Within r2SCAN with semicore states, an O atom (bonded to 2 In and 1 Ga at 1.81 to 2.17 Å) in In-Ga-O in the amorphous phase (In:Ga at. ratio 2:1) (melt-quench model no. 5, without defects) (remark: such values missed their lab check; a learned potential made the glass) is found to have a nuclear quadrupole coupling constant C_Q of ¹⁷O of 3.09 MHz.

An O atom (bonded to 1 In, 1 Ga and 2 Zn; 3.38 Å from the defect) at an O vacancy (charge +2; the missing O was bonded to 2 In and 1 Zn; nearest metals In at 2.3 Å, Zn at 2.6 Å, Zn at 2.8 Å, In at 2.9 Å and Zn at 3.2 Å) in In-Ga-Zn oxide (amorphous, 2:1:2 metal atomic ratio) was studied in HSE06 on r2SCAN geometries (remark: such values missed their lab check; a learned potential made the glass), where its nuclear quadrupole coupling constant C_Q of ¹⁷O equals 2.30 MHz.

Within r2SCAN with semicore states, an O atom (bonded to 2 In and 1 Zn at 2.02 to 2.23 Å) in amorphous In-Ga-Zn oxide (In:Ga:Zn = 2:1:3) (defect-free, quenched sample 4) (remark: such values missed their lab check; a learned potential made the glass) is found to have a nuclear quadrupole coupling constant C_Q of ¹⁷O of 4.40 MHz.

Within r2SCAN with semicore states, an O atom (bonded to 4 In at 2.13 to 2.30 Å) in In-Zn-O in the amorphous phase (In:Zn at. ratio 5:1) (melt-quench model no. 5, without defects) (remark: such values missed their lab check; a learned potential made the glass) is found to have a nuclear quadrupole coupling constant C_Q of ¹⁷O of -1.50 MHz.

An O atom (bonded to 3 Ga at 1.83 to 1.87 Å) in a-Ga<sub>2</sub>O<sub>3</sub> (melt-quench model no. 5, without defects) was studied in r2SCAN with semicore states (remark: such values missed their lab check; a learned potential made the glass), where its nuclear quadrupole coupling constant C_Q of ¹⁷O equals 6.42 MHz.

An O atom (bonded to 2 Ga and 2 Zn; 3.33 Å from the defect) at interstitial H (charge +1; as a hydroxyl; nearest metals Ga at 2.4 Å, Zn at 2.7 Å, Ga at 2.8 Å, Zn at 2.8 Å and Ga at 3.4 Å) in Ga-Zn-O in the amorphous phase (Ga:Zn at. ratio 1:1) was studied in LAK on r2SCAN geometries (remark: such values missed their lab check; a learned potential made the glass), where its nuclear quadrupole coupling constant C_Q of ¹⁷O equals 1.91 MHz.

An O atom (bonded to 2 In and 1 Zn at 1.91 to 2.12 Å) in amorphous In-Zn oxide (In:Zn = 1:2) (defect-free, quenched sample 4) was studied in LAK on r2SCAN geometries (remark: such values missed their lab check; a learned potential made the glass), where its nuclear quadrupole coupling constant C_Q of ¹⁷O equals 5.26 MHz.

An O atom (bonded to 3 In at 2.13 to 2.17 Å) in amorphous In-Zn oxide (In:Zn = 2:1) (defect-free, quenched sample 5) was studied in r2SCAN with semicore states (remark: such values missed their lab check; a learned potential made the glass), where its nuclear quadrupole coupling constant C_Q of ¹⁷O equals 4.51 MHz.

Within DFT (r2SCAN), an O atom (bonded to 2 In and 2 Zn; 3.87 Å from the defect) at an O vacancy (charge +2; the missing O was bonded to 1 In, 1 Ga and 1 Zn; nearest metals In at 2.2 Å, Ga at 2.5 Å, Zn at 2.7 Å, Zn at 2.7 Å and In at 3.5 Å) in In-Ga-Zn oxide (amorphous, 3:2:1 metal atomic ratio) (remark: such values missed their lab check; a learned potential made the glass) is found to have a nuclear quadrupole coupling constant C_Q of ¹⁷O of -3.10 MHz and an EFG asymmetry parameter η of 0.34.

Within r2SCAN with semicore states, an O atom (bonded to 1 In and 2 Ga at 1.85 to 2.14 Å) in amorphous In-Ga-Zn oxide (In:Ga:Zn = 1:4:1) (defect-free, quenched sample 7) (remark: such values missed their lab check; a learned potential made the glass) is found to have a nuclear quadrupole coupling constant C_Q of ¹⁷O of 5.30 MHz.

An O atom (bonded to 4 In; 3.38 Å from the defect) at interstitial H (charge +1; as a hydroxyl; nearest metals In at 2.4 Å, In at 2.4 Å, In at 2.8 Å, In at 2.9 Å and In at 2.9 Å) in In-Ga-O in the amorphous phase (In:Ga at. ratio 3:1) was studied in DFT (r2SCAN) (remark: such values missed their lab check; a learned potential made the glass), where its nuclear quadrupole coupling constant C_Q of ¹⁷O equals -1.74 MHz and its EFG asymmetry parameter η equals 0.89.

Within HSE06 on r2SCAN geometries, an O atom (bonded to 2 Ga and 1 Zn; 3.65 Å from the defect) at interstitial H (charge -1; as a hydroxyl; nearest metals Ga at 2.5 Å, Zn at 2.7 Å, Ga at 2.8 Å, Zn at 2.9 Å and In at 2.9 Å) in In-Ga-Zn oxide (amorphous, 1:3:6 metal atomic ratio) (remark: such values missed their lab check; a learned potential made the glass; metals trap two of the electrons, and in HSE06 such forms are almost never as stable as charge +1; includes a lasting rearrangement of the glass) is found to have a nuclear quadrupole coupling constant C_Q of ¹⁷O of 4.73 MHz.

An O atom (bonded to 2 Ga and 1 Zn; 3.07 Å from the defect) at an O vacancy with one H 2.1 Å away (charge -1; as H on metal; the missing O was bonded to 2 In and 1 Ga; the metals nearest to the vacant site are Ga at 1.5 Å, In at 1.7 Å, In at 2.3 Å, Ga at 3.8 Å and In at 3.9 Å) in In-Ga-Zn oxide (amorphous, 2:1:1 metal atomic ratio) was studied in HSE06 on r2SCAN geometries (remark: such values missed their lab check; a learned potential made the glass; metals trap two of the electrons, and in HSE06 such forms are almost never as stable as charge +1; the sign means little, as η is near 1), where its nuclear quadrupole coupling constant C_Q of ¹⁷O equals -4.97 MHz.

An O atom (bonded to 2 In and 2 Zn; 3.15 Å from the defect) at an O vacancy (charge +2; the missing O was bonded to 4 Zn; nearest metals Zn at 2.0 Å, Zn at 2.1 Å, Zn at 2.1 Å, Zn at 2.3 Å and Ga at 3.3 Å) in In-Ga-Zn oxide (amorphous, 5:1:6 metal atomic ratio) was studied in DFT (r2SCAN) (remark: such values missed their lab check; a learned potential made the glass), where its nuclear quadrupole coupling constant C_Q of ¹⁷O equals -1.77 MHz and its EFG asymmetry parameter η equals 0.62.

Within HSE06 on r2SCAN geometries, an O atom (bonded to 3 In and 1 Ga; 3.29 Å from the defect) at an O vacancy with one H 2.2 Å away (charge -1; as H on metal; the missing O was bonded to 4 In; the metals nearest to the vacant site are In at 1.8 Å, In at 2.0 Å, In at 2.4 Å, In at 2.6 Å and In at 3.7 Å) in In-Ga-Zn oxide (amorphous, 3:1:1 metal atomic ratio) (remark: such values missed their lab check; a learned potential made the glass; it may ionize in a larger cell; metals trap two of the electrons, and in HSE06 such forms are almost never as stable as charge +1; the sign means little, as η is near 1) is found to have a nuclear quadrupole coupling constant C_Q of ¹⁷O of -2.37 MHz.

An O atom (bonded to 1 In, 1 Ga and 1 Zn; 2.63 Å from the defect) at an O vacancy holding one H (charge -1; as H on metal; the missing O was bonded to 1 In, 1 Ga and 1 Zn; nearest metals In at 1.6 Å, Zn at 1.9 Å, Ga at 2.1 Å, Ga at 3.1 Å and Ga at 3.3 Å) in amorphous In-Ga-Zn oxide (In:Ga:Zn = 1:2:1) was studied in LAK on r2SCAN geometries (remark: such values missed their lab check; a learned potential made the glass; it may ionize in a larger cell; metals trap two of the electrons, and in HSE06 such forms are almost never as stable as charge +1; includes a lasting rearrangement of the glass), where its nuclear quadrupole coupling constant C_Q of ¹⁷O equals 4.77 MHz.

An O atom (bonded to 3 In and 1 Ga at 1.90 to 2.29 Å) in amorphous In-Ga oxide (In:Ga = 1:1) (defect-free, quenched sample 8) was studied in LAK on r2SCAN geometries (remark: such values missed their lab check; a learned potential made the glass), where its nuclear quadrupole coupling constant C_Q of ¹⁷O equals 2.17 MHz.

An O atom (bonded to 3 Ga at 1.82 to 2.00 Å) in amorphous Ga-Zn oxide (Ga:Zn = 2:1) (defect-free, quenched sample 8) was studied in LAK on r2SCAN geometries (remark: such values missed their lab check; a learned potential made the glass; the sign means little, as η is near 1), where its nuclear quadrupole coupling constant C_Q of ¹⁷O equals -4.41 MHz.

Within LAK on r2SCAN geometries, an O atom (bonded to 1 In and 3 Zn; 2.60 Å from the defect) at an O vacancy holding one H (charge -1; as H on metal; the missing O was bonded to 1 In and 3 Zn; nearest metals Zn at 1.7 Å, Zn at 1.9 Å, Zn at 2.0 Å, In at 2.4 Å and Zn at 3.6 Å) in In-Ga-Zn oxide (amorphous, 1:1:4 metal atomic ratio) (remark: such values missed their lab check; a learned potential made the glass; it may ionize in a larger cell; metals trap two of the electrons, and in HSE06 such forms are almost never as stable as charge +1; includes a lasting rearrangement of the glass; the sign means little, as η is near 1) is found to have a nuclear quadrupole coupling constant C_Q of ¹⁷O of -1.95 MHz.

An O atom (bonded to 1 Ga and 3 Zn; 3.51 Å from the defect) at interstitial H (charge +1; as a hydroxyl; nearest metals Ga at 2.4 Å, Zn at 2.4 Å, Zn at 2.5 Å, Ga at 2.6 Å and Zn at 2.7 Å) in Ga-Zn-O in the amorphous phase (Ga:Zn at. ratio 1:5) was studied in DFT (r2SCAN) (remark: such values missed their lab check; a learned potential made the glass), where its nuclear quadrupole coupling constant C_Q of ¹⁷O equals -2.09 MHz and its EFG asymmetry parameter η equals 0.34.

An O atom (bonded to 3 Ga; 2.90 Å from the defect) at an O vacancy (charge 0; the missing O was bonded to 3 Ga; nearest metals Ga at 1.5 Å, Ga at 1.5 Å, Ga at 3.4 Å, Ga at 3.7 Å and Ga at 3.7 Å) in In-Ga-O in the amorphous phase (In:Ga at. ratio 1:5) was studied in LAK on r2SCAN geometries (remark: such values missed their lab check; a learned potential made the glass; includes a lasting rearrangement of the glass), where its nuclear quadrupole coupling constant C_Q of ¹⁷O equals 5.20 MHz.

An O atom (bonded to 1 In and 2 Ga; 3.49 Å from the defect) at interstitial H (charge -1; as H on metal; nearest metals Ga at 1.6 Å, In at 1.9 Å, Ga at 2.9 Å, In at 3.3 Å and Ga at 3.4 Å) in In-Ga-Zn oxide (amorphous, 2:3:1 metal atomic ratio) was studied in DFT (r2SCAN) (remark: such values missed their lab check; a learned potential made the glass; usually not the lowest form at this charge; includes a lasting rearrangement of the glass), where its nuclear quadrupole coupling constant C_Q of ¹⁷O equals 2.76 MHz and its EFG asymmetry parameter η equals 0.63.

An O atom (bonded to 2 Ga and 1 Zn; 3.81 Å from the defect) at interstitial H (charge -1; as a hydroxyl; nearest metals Zn at 2.5 Å, Ga at 2.5 Å, Zn at 2.6 Å, Ga at 2.7 Å and Zn at 2.8 Å) in Ga-Zn-O in the amorphous phase (Ga:Zn at. ratio 1:2) was studied in HSE06 on r2SCAN geometries (remark: such values missed their lab check; a learned potential made the glass; it may ionize in a larger cell; metals trap two of the electrons, and in HSE06 such forms are almost never as stable as charge +1), where its nuclear quadrupole coupling constant C_Q of ¹⁷O equals 5.50 MHz.

An O atom (bonded to 1 In, 1 Ga and 1 Zn; 2.54 Å from the defect) at an O vacancy with one H 2.2 Å away (charge -1; as H on metal; the missing O was bonded to 1 In, 1 Ga and 2 Zn; the metals nearest to the vacant site are Ga at 1.7 Å, Zn at 1.8 Å, Zn at 2.3 Å, In at 2.4 Å and Zn at 2.9 Å) in amorphous InGaZnO<sub>4</sub> quenched at 3 K/ps was studied in LAK on r2SCAN geometries (remark: such values missed their lab check; a learned potential made the glass; metals trap two of the electrons, and in HSE06 such forms are almost never as stable as charge +1), where its nuclear quadrupole coupling constant C_Q of ¹⁷O equals 4.81 MHz.

An O atom (bonded to 3 Ga; 3.35 Å from the defect) at interstitial H (charge +1; as a hydroxyl; nearest metals Ga at 2.5 Å, Ga at 2.6 Å, Ga at 2.8 Å, Ga at 2.9 Å and In at 3.1 Å) in In-Ga-O in the amorphous phase (In:Ga at. ratio 1:2) was studied in DFT (r2SCAN) (remark: such values missed their lab check; a learned potential made the glass; includes a lasting rearrangement of the glass), where its nuclear quadrupole coupling constant C_Q of ¹⁷O equals 5.57 MHz and its EFG asymmetry parameter η equals 0.34.

Within HSE06 on r2SCAN geometries, an O atom (bonded to 3 In and 1 Ga; 3.40 Å from the defect) at an O vacancy with one H 3.4 Å away (charge -1; as H on metal; the missing O was bonded to 1 In, 1 Ga and 2 Zn; the metals nearest to the vacant site are In at 1.4 Å, In at 2.1 Å, In at 2.1 Å, Zn at 3.0 Å and Ga at 3.4 Å) in In-Ga-Zn oxide (amorphous, 4:2:3 metal atomic ratio) (remark: such values missed their lab check; a learned potential made the glass; metals trap two of the electrons, and in HSE06 such forms are almost never as stable as charge +1; the sign means little, as η is near 1) is found to have a nuclear quadrupole coupling constant C_Q of ¹⁷O of -1.50 MHz.

An O atom (bonded to 4 Zn; 3.30 Å from the defect) at interstitial H (charge +1; as a hydroxyl; nearest metals Zn at 2.3 Å, Zn at 2.4 Å, Zn at 2.6 Å, Zn at 2.7 Å and Zn at 2.8 Å) in In-Zn-O in the amorphous phase (In:Zn at. ratio 1:5) was studied in LAK on r2SCAN geometries (remark: such values missed their lab check; a learned potential made the glass; includes a lasting rearrangement of the glass), where its nuclear quadrupole coupling constant C_Q of ¹⁷O equals -2.15 MHz.

Within DFT (r2SCAN), an O atom (bonded to 3 In; 3.02 Å from the defect) at interstitial H (charge -1; as H on metal; nearest metals In at 1.8 Å, Zn at 2.0 Å, Ga at 2.7 Å, In at 2.8 Å and Zn at 2.9 Å) in amorphous In-Ga-Zn oxide (In:Ga:Zn = 3:1:2) (remark: such values missed their lab check; a learned potential made the glass; usually not the lowest form at this charge; includes a lasting rearrangement of the glass) is found to have a nuclear quadrupole coupling constant C_Q of ¹⁷O of 5.01 MHz and an EFG asymmetry parameter η of 0.70.

Within LAK on r2SCAN geometries, an O atom (bonded to 3 Ga; 2.52 Å from the defect) at an O vacancy with two H 2.7 and 4.2 Å away (charge +2; as one H on metal and a hydroxyl; the missing O was bonded to 3 Ga; the metals nearest to the vacant site are Ga at 2.0 Å, Ga at 2.1 Å, Ga at 2.4 Å, Ga at 2.8 Å and Ga at 3.4 Å) in Ga-Zn-O in the amorphous phase (Ga:Zn at. ratio 5:1) (remark: such values missed their lab check; a learned potential made the glass) is found to have a nuclear quadrupole coupling constant C_Q of ¹⁷O of 3.55 MHz.

An O atom (bonded to 3 In; 2.98 Å from the defect) at an O vacancy holding two H (charge +2; as one H on metal and a hydroxyl; the missing O was bonded to 3 In and 1 Ga; nearest metals Ga at 1.8 Å, In at 2.2 Å, In at 2.5 Å, In at 2.8 Å and In at 3.6 Å) in amorphous In-Ga-Zn oxide (In:Ga:Zn = 10:1:1) was studied in DFT (r2SCAN) (remark: such values missed their lab check; a learned potential made the glass; includes a lasting rearrangement of the glass), where its nuclear quadrupole coupling constant C_Q of ¹⁷O equals 3.77 MHz and its EFG asymmetry parameter η equals 0.27.